- Al2O3 on the Ga-terminated (001) face of GaSb, Ga atom (bonded to 3 O at 1.97 to 2.15 Å and 2 Sb at 2.68 to 2.73 Å; 0.5 Å into the GaSb from the interface) in a stack: HSE06 (remark: one small model of the interface) IAO-derived net atomic charge q(Ga) in the ground state 0.59 e
- surface reaction CH3C_ads → CH3_ads + C_ads at the Al/Co-terminated (110) surface of CoAl: optB88-vdW//rev-vdW-DF2 (remark: not checked against measurements) reaction energy at infinite separation of the adsorbed species 0.52 eV
- H-terminated Ge(100)-(2×1) with one H per dimer atom, reaction Ge-H* + GaMe3 → Ge-GaMe2* + CH4 (ligand exchange on a hydrogen-ended surface), 1.28 nm² cell: transition-state theory on r2SCAN+rVV10 (remark: not checked against measurements) log10 of the number of barrier crossings per second per free site from the gas at 1 Torr, 100 °C -5.4, log10 of the number of barrier crossings per second per free site from the gas at 1 Torr, 200 °C -4.3, log10 of the number of barrier crossings per second per free site from the gas at 1 Torr, 300 °C -3.5, log10 of the number of barrier crossings per second per free site from the gas at 1 Torr, 400 °C -2.9, log10[k(100 °C)/s⁻¹], starting from the adsorbed state 0.8, log10[k(200 °C)/s⁻¹], starting from the adsorbed state 3.3
- amorphous multicomponent oxide with In, Ga and Zn cations in a mole ratio of 3:1:2, In atom (bonded to 6 O; 3.97 Å from the defect) at an O vacancy with one H 3.3 Å away (charge -1; as H on metal; the missing O was bonded to 3 In and 1 Zn; the metals nearest to the vacant site are In at 1.7 Å, In at 2.1 Å, In at 2.5 Å, In at 2.7 Å and Zn at 3.7 Å): r²SCAN (remark: such values missed their lab check, which had only other elements; a learned potential made the glass; it may ionize in a larger cell; metals trap two of the electrons, and in HSE06 such forms are almost never as stable as charge +1) ¹¹⁵In NQCC (C_Q) -264 MHz, EFG asymmetry parameter η 0.09
- unfunctionalized (10-10) face of ZnO in the wurtzite structure, C atom (bonded to 3 H and C) of intact adsorbed EtOH, coverage 0.75 per nm²: r2SCAN ΔSCF on r2SCAN+rVV10 geometries (remark: not checked against measurements) C 1s binding energy shift referenced to gas-phase ethanol (C bonded to 3 H and C) -0.49 eV, initial-state part of the C 1s shift (relative to C bonded to 3 H and C in gaseous EtOH) 1.03 eV, final-state (screening) part of the C 1s shift (relative to C bonded to 3 H and C in gaseous EtOH) -1.52 eV
- monoclinic hafnium(IV) oxide, tantalum–scandium defect pair (Ta_{Hf}–Sc_{Hf}), charge -1, spin 1/2, about C1 symmetry, nucleus: O with 3 Hf at 2.13 to 2.25 Å and 1 Ta at 2.18 Å, 2.18 Å from the atom with the most spin: PBEsol on HSE06 geometries (remark: the sign means little, as η is near 1) ¹⁷O quadrupole coupling constant 0.95 MHz
- In-Zn-O in the amorphous phase (In:Zn at. ratio 5:1), O atom (bonded to 4 In; 3.35 Å from the defect) at interstitial H (charge -1; as H on metal; nearest metals In at 1.8 Å, In at 1.9 Å, In at 3.0 Å, In at 3.5 Å and Zn at 3.6 Å): r²SCAN (remark: not checked against measurements; a learned potential made the glass; usually not the lowest form at this charge; without the cell's charged background, about 0.2 eV higher per unit of positive charge; with the core hole its sign may differ) initial-state chemical shift of the O 1s binding energy from its mean in the defect-free film 0.02 eV, change in the atom's initial-state O 1s binding energy on introducing the defect 0.11 eV
- surface step CH2C* + O* → CHC* + OH* on the (100) face of iridium: optB88-vdW//rev-vdW-DF2 (remark: the same calculation in rev-vdW-DF2 missed its lab check; a stray imaginary mode, so a lower structure may lie near) activation energy Ea (reference: reactants adsorbed separately) 1.09 eV
- Pd at the (20-21)[1-210] symmetric tilt grain boundary of hcp Ru, substituting for Ru 1.3 Å from the boundary plane, one solute atom per 0.72 nm²: r²SCAN (remark: this method missed its lab check) E_seg relative to a substitutional site in bulk Ru (negative if bound) -0.32 eV
- hexagonal lanthanum sesquioxide, hydrogen–silicon defect pair (H_{i}–Si_{La}), charge +2, atom: O with 1 H at 0.98 Å and 5 La at 2.61 to 2.82 Å, 1.0 Å from the defect: r²SCAN ground-state Bader charge of O -1.41 e, O Bader charge variation ΔQ with respect to the perfect lattice 0.03 e
- an extra Zn atom in amorphous HfO2, charge 0, mean over cells' lowest sites: DD-PBE0 on r2SCAN geometries (remark: not checked against measurements; a learned potential made the glass; the glass settled further in some cells) E_sol vs. isolated Zn atom 0.73 eV
- Zn substituting for Al at the Σ5 (310)[001] symmetric tilt grain boundary in θ-CuAl2, 2.2 solute atoms per nm²: PBEsol + Landauer transport (remark: the same calculation in r2SCAN missed its lab check on pure metals' clean boundaries; may include another fault beside the boundary; may not be converged) additional specific resistance due to the solute 0.013 fΩ m², ASR (area-specific resistance) 0.460 fΩ m², mean electron reflectivity 30.6 %, specific Landauer conductance (per unit area) 0.6639 ×10¹⁵ S/m²
- 4H-carborundum (space group P63mc), complex of vanadium incorporated on the silicon sublattice and scandium incorporated on the silicon sublattice, 4H polytype, charge -1, spin 1/2, on the quasi-cubic site of Si and the quasi-cubic site of Si, about C1 symmetry, nucleus: Si with 4 C at 1.86 to 1.89 Å, 3.07 Å from the atom with the most spin, mean of 2 alike: DD-PBE0 on HSE06 geometries (remark: the isotropic part lacks core polarization) A_iso(²⁹Si) -27.0 MHz, ²⁹Si dipolar hyperfine coupling T (A∥ = a_iso + 2T) -1.64 MHz
- amorphous multicomponent oxide with In, Ga and Zn cations in a mole ratio of 10:1:1, In atom (bonded to 5 O; 3.95 Å from the defect) at an O vacancy (charge 0; the missing O was bonded to 2 In and 1 Ga; nearest metals In at 1.7 Å, Ga at 1.8 Å, In at 2.6 Å, Zn at 3.7 Å and Ga at 3.8 Å): HSE06 on r2SCAN geometries (remark: such values missed their lab check, which had only other elements; a learned potential made the glass) ¹¹⁵In NQCC (C_Q) -199 MHz
- bare Rh(111), C atom (in C8H13Pt; bonded to H, 2 C and Pt; one of 4 alike) of the adsorbed product of the step Pt(MeCp)Me3 → Pt(MeCp)Me2* + Me*, coverage 1.01 per nm²: r2SCAN ΔSCF on r2SCAN+rVV10 geometries (remark: not checked against measurements; the product may have lower forms) initial-state part of the C 1s shift (relative to C bonded to H, 2 C and Pt in gaseous Pt(MeCp)Me3, C-C 1.43 Å, C-Pt 2.33 Å, after adding the adsorbate-free surface's work function) 1.43 eV
- Ga-Zn-O in the amorphous phase (Ga:Zn at. ratio 2:1), O atom (bonded to 3 Ga and 1 Zn; to 2 Ga and 1 Zn without the defect; 3.60 Å from the defect) at interstitial H (charge -1; as a hydroxyl; nearest metals Ga at 2.2 Å, Ga at 2.2 Å, Zn at 2.4 Å, Ga at 2.9 Å and Ga at 3.1 Å): r²SCAN (remark: such values missed their lab check; a learned potential made the glass; metals trap two of the electrons; the sign means little, as η is near 1) ¹⁷O quadrupole coupling C_Q (eQV_zz/h) 2.01 MHz, EFG asymmetry parameter η 0.93
- beta-trisilicon tetranitride, hydrogen–oxygen defect pair (H_{i}–O_{N}), on the N site with 3 Si neighbours at a mean 1.73 Å, net spin 0 μB at charge +2 and 1 μB at charge +1: HISS (remark: one charge is never the lowest (negative U); the pair isn't bound at some charges; the carrier changes its orbital on the way; such barriers missed their lab check, and real ones can be far lower) classical barrier to hole trapping by the defect in charge state +1, from configuration-coordinate curves 1.78 eV
- Cu2Al3 (space group P-3m1), freestanding NW (wire axis ∥ [0001], D = 0.86 nm), 20 atoms per repeat, as Al12Cu8, 300 K, current along the wire: RPBE on rescaled r2SCAN geometries (remark: not checked against measurements; very sensitive to the Fermi level) ballistic conductance 2.41 G₀, area-normalized ballistic conductance 0.309 ×10¹⁵ S/m², ballistic conductance per area normalized to the bulk value 0.504, electrical conductivity normalized to the bulk value for the same constant relaxation time 0.332
- O vacancy in the near-interface region of SiO2 on polar-face 4H-SiC, 3.5 Å into the amorphous SiO2 from interface 1, the Si face, (0001), of 4H-SiC against SiO2, total charge 0, reaction: Si-Si + NH3 → Si-NH2 + H-Si: HISS (remark: one path at one site in one model; the bonds that change differ from those named; not checked against measurements) energy of the initial state with respect to the neutral site plus free NH3 -0.49 eV, energy change from the isolated neutral site and gaseous NH3 to the final state -1.08 eV
- β-Ga2O3 (space group C2/m), Se on O's site, on the O site with 4 Ga neighbours at a mean 2.01 Å, net spin 1 μB at charge +5 and 0 μB at charge +4: HISS (remark: it has rearranged away from the named sites; one charge is never the lowest (negative U); an unsure charge correction; such barriers missed their lab check, and real ones can be far lower) Marcus barrier height for electron trapping at the defect with charge +5 1.43 eV
- extra Sc atom in porous organosilicate glass (SiCOH) with two methyl groups to three Si, mean over cells' lowest sites: HSE06 on r2SCAN geometries (remark: not checked against measurements; the glass is a bond-switching model) charge-state transition level (+/2+) referenced to the VBM 2.43 eV, charge-state transition level (0/+) referenced to the VBM 5.47 eV
- amorphous In2O3, O atom (neighbours In at 2.12 Å (which has 4 O), In at 2.15 Å (6 O), In at 2.32 Å (6 O), In at 2.35 Å (6 O); 3.56 Å from the defect) at interstitial H (charge -1; as H on metal; nearest metals In at 2.0 Å, In at 2.1 Å, In at 2.4 Å, In at 2.8 Å and In at 3.3 Å): r²SCAN (remark: such values missed their lab check; a learned potential made the glass; usually not the lowest form at this charge) ¹⁷O quadrupole coupling C_Q (eQV_zz/h) 4.26 MHz, EFG asymmetry parameter η 0.66
- amorphous multicomponent oxide with In, Ga and Zn cations in a mole ratio of 4:1:1, H atom (of a hydroxyl; nearest O at 0.969 and 2.51 Å; its O has Zn at 2.07 Å (which has 5 O), In at 2.25 Å (6 O), In at 2.31 Å (6 O)) at interstitial H (charge -1; as a hydroxyl; nearest metals Zn at 2.4 Å, In at 2.5 Å, Zn at 2.7 Å, In at 2.8 Å and In at 3.0 Å): LAK on r2SCAN geometries (remark: such values missed their lab check, which had only other elements; a learned potential made the glass; it may ionize in a larger cell; metals trap two of the electrons, and in HSE06 such forms are almost never as stable as charge +1) ²H QCC (C_Q) 0.286 MHz, EFG asymmetry parameter η 0.02
- (110) CuCl, reaction Cu* + Cl* + CH3SH(g) → Cu(SCH3)* + HCl(g) at a top Cu atom (originally bonded to 3 Cl), 1.60 nm² cell: ωB97M-V//r2SCAN+rVV10 (remark: not checked against measurements; the whole slab distorted, so it may not be the real surface) reaction energy of ligand uptake -0.25 eV